First-principles data

GGA-PBEsol run on Ba₂SSe₅Y₄ (C2/m, monoclinic) finished: average volume per atom = 26 Å³/atom
r²SCAN run on Sc₂Se₃ (Fddd, orthorhombic) finished: average volume per atom = 24 Å³/atom
r²SCAN run on CoCr₈ (I4/mmm, tetragonal) (remark: doubtful) finished: average volume per atom = 11 Å³/atom
r²SCAN run on AgCuS₄Sb₂ (Pmn2₁, orthorhombic) finished: average volume per atom = 22 Å³/atom
r²SCAN+D3(BJ) run on Ge₂S₂Se₈Sn₃ (Cm, monoclinic) finished: average volume per atom = 24 Å³/atom
GGA-PBEsol run on Co₄CuPt₅ (Cm, monoclinic) finished: average volume per atom = 13 Å³/atom
PET-OMat-S (machine-learned potential) run on NbPt₃Ti₂ (Imma, orthorhombic) finished: average volume per atom = 16 Å³/atom
r²SCAN run on CrMoN₄V₂ (P3m1, trigonal) finished: average volume per atom = 9 Å³/atom